Calculated properties

Compound; System; Functional; Remark; Result
isolated neutral Fe–Fe atom pair; lowest-energy electronic solution found, vs. two non-interacting atoms; scalar-relativistic LDA; not checked against measurements; "interaction energy (0.6 Å apart) 555.1 eV; interaction energy (0.7 Å apart) 297.5 eV; interaction energy (0.8 Å apart) 167.5 eV; interaction energy (0.9 Å apart) 94.70 eV; interaction energy (1 Å apart) 51.95 eV; interaction energy (1.1 Å apart) 27.08 eV"
isolated neutral B–Ta atom pair; lowest-energy electronic solution found, vs. two non-interacting atoms; scalar-relativistic CCSD(T); not checked against measurements; "interaction energy (0.15 Å apart) 10708.5 eV; interaction energy (0.2 Å apart) 5892.2 eV; interaction energy (0.25 Å apart) 3574.8 eV; interaction energy (0.35 Å apart) 1580.6 eV; interaction energy (0.4 Å apart) 1098.8 eV; interaction energy (0.45 Å apart) 781.4 eV"
isolated neutral P–Kr atom pair; lowest-energy electronic solution found, vs. two non-interacting atoms; scalar-relativistic MP2; not checked against measurements; "interaction energy (0.5 Å apart) 1110.6 eV; interaction energy (0.6 Å apart) 623.2 eV; interaction energy (0.7 Å apart) 377.0 eV; interaction energy (0.8 Å apart) 245.3 eV; interaction energy (0.9 Å apart) 166.9 eV; interaction energy (1 Å apart) 114.7 eV"
isolated neutral Fe–Te atom pair; lowest-energy electronic solution found, vs. two non-interacting atoms; scalar-relativistic r2SCAN; not checked against measurements; "interaction energy (1.3 Å apart) 42.07 eV; interaction energy (1.4 Å apart) 26.87 eV; interaction energy (1.5 Å apart) 16.50 eV; interaction energy (1.6 Å apart) 9.411 eV; interaction energy (1.8 Å apart) 1.590 eV; interaction energy (2 Å apart) -1.641 eV"
isolated neutral He–Cd atom pair; lowest-energy electronic solution found, vs. two non-interacting atoms; scalar-relativistic MP2; not checked against measurements; "interaction energy (0.3 Å apart) 847.9 eV; interaction energy (0.35 Å apart) 585.3 eV; interaction energy (0.4 Å apart) 412.3 eV; interaction energy (0.45 Å apart) 297.0 eV; interaction energy (0.5 Å apart) 219.0 eV; interaction energy (0.6 Å apart) 127.0 eV"
isolated neutral Ni–Hf atom pair; lowest-energy electronic solution found, vs. two non-interacting atoms; scalar-relativistic MP2; "not checked against measurements; lacks spin-orbit coupling, which matters here"; "interaction energy (1 Å apart) 126.3 eV; interaction energy (1.1 Å apart) 73.24 eV; interaction energy (1.2 Å apart) 41.38 eV"
an isolated pair of neutral Ca and Tc atoms; lowest electronic state found, relative to the separate atoms; scalar-relativistic r2SCAN; not checked against measurements; "interaction energy (0.6 Å apart) 868.0 eV; interaction energy (0.7 Å apart) 519.4 eV; interaction energy (0.8 Å apart) 306.0 eV"
isolated neutral H–Zn atom pair; lowest-energy electronic solution found, vs. two non-interacting atoms; scalar-relativistic CCSD(T); not checked against measurements; "interaction energy (0.05 Å apart) 5920.6 eV; interaction energy (0.07 Å apart) 3725.2 eV; interaction energy (0.1 Å apart) 2193.5 eV; interaction energy (0.125 Å apart) 1540.0 eV; interaction energy (0.15 Å apart) 1132.4 eV; interaction energy (0.2 Å apart) 660.0 eV"